First-principles data

Crystal & Case & Method & Mean bond length from Ge to the ligand's O on N [Å] & Mean bond length from Ge to the ligand's carbonyl O [Å] & Mean bond length ⟨Ge–OH⟩ [Å] & Number of H-bonds donated by the solute to the outer waters & H-bond count with outer waters (solute as acceptor) \\
\hline
[Ge(C$_2$H$_3$NO$_2$)(OH)$_3$]- in aqueous media & trigonal bipyramidal, singlet, ligand bound by 1 O on N and 1 carbonyl O; ligand, in any protonation state: acetohydroxamate & B3LYP-D4/C-PCM with 12 explicit outer waters & 1.854 & 1.970 & 1.822 & 3 & 8 \\